We ran HSE06+D3(BJ)//r²SCAN+rVV10 on a single Pt atom adsorbed on the Cl-passivated Si(100)-2×1 surface with one Cl per dimer atom (remark: the same calculation in r2SCAN+rVV10 missed its lab check on metal adatoms; the adatom is metastable, as it's lower once it enters or rearranges the surface) and found that its adsorption energy relative to the free atom (negative = bound) is -4.671 eV.
When B/Cu(110) (single adatom) is calculated with RPBE (remark: not checked against measurements; the adatom is metastable, as it's lower once it enters or rearranges the surface), the adsorption energy relative to the free atom (negative = bound) is -4.717 eV.
When a single tungsten adatom on Ta(110) whose surface layer is a quarter Mn is calculated with PBEsol (remark: the same calculation in r2SCAN+rVV10 missed its lab check on metal adatoms; a lower site may have been missed; the clean slab's structure differs between functionals; the added element's arrangement is assumed), the adsorption energy relative to the free atom (negative = bound) is -7.917 eV.
When a single Al adatom on Au(111) under 3% of biaxial compression is calculated with PBEsol (remark: the same calculation in r2SCAN+rVV10 missed its lab check on metal adatoms), the adsorption energy relative to the free atom (negative = bound) is -3.739 eV.
When a single cobalt adatom on Ru(0001) whose surface layer is a quarter Pd is calculated with PBEsol (remark: the same calculation in r2SCAN+rVV10 missed its lab check on metal adatoms; the added element's arrangement is assumed), the adsorption energy relative to the free atom (negative = bound) is -4.892 eV.
When Cr/Ag(100) (single adatom) is calculated with RPBE (remark: the same calculation in r2SCAN+rVV10 missed its lab check on metal adatoms), the adsorption energy relative to the free atom (negative = bound) is -1.631 eV.
We ran RPBE on a single Mn adatom on Mo(110) under 1.5% of biaxial tension (remark: the same calculation in r2SCAN+rVV10 missed its lab check on metal adatoms) and found that its adsorption energy relative to the free atom (negative = bound) is -2.843 eV.
When a single Os adatom on Ti(0001) is calculated with RPBE (remark: the same calculation in r2SCAN+rVV10 missed its lab check on metal adatoms), the adsorption energy relative to the free atom (negative = bound) is -7.439 eV.